Computed values

formula & space group & system & functional & remark & result \\
\hline
wurtzite GaN & - & nitrogen-site vacancy neighboring a substitutional manganese impurity at the gallium site (V$_\text{N}$–Mn$_\text{Ga}$), net magnetization 5 μB (q = 0), 4 μB (q = -1) & r²SCAN & - & ΔQ in the one-dimensional configuration coordinate diagram (0/-1) 2.70 amu^½ Å; max. atomic displacement, 0/-1 0.20 angstrom \\
alpha-Al2O3 & R-3c & C on O's site next to a vacancy of O, net spin 1 μB at charge -1 and 0 μB at charge -2, in a metastable form at charge -1 & HSE06 & - & ΔQ in the one-dimensional configuration coordinate diagram (-1/-2) 1.63 amu^½ Å; max. atomic displacement, -1/-2 0.17 angstrom \\
beta-Si$_{3}$N$_{4}$ & - & nitrogen-site vacancy neighboring a substitutional oxygen impurity at the nitrogen site (V$_\text{N}$–O$_\text{N}$), N sites with 3 Si ligands, mean bond length 1.73 Å, and 3 Si ligands, mean bond length 1.74 Å, net spin moment 1 μB when the charge is -1 and 0 μB when it is -2 & HSE06 & - & ΔQ in the one-dimensional configuration coordinate diagram (-1/-2) 2.43 amu^½ Å; max. atomic displacement, -1/-2 0.42 angstrom \\
rutile GeO$_{2}$ & P4$_{2}$/mnm & substitutional osmium impurity at the germanium site (Os$_\text{Ge}$), net magnetization 0 μB (q = +2), 1 μB (q = +1) & HISS & a lower electronic state was found & ΔQ in the one-dimensional configuration coordinate diagram (+2/+1) 0.97 amu^½ Å; max. atomic displacement, +2/+1 0.06 angstrom \\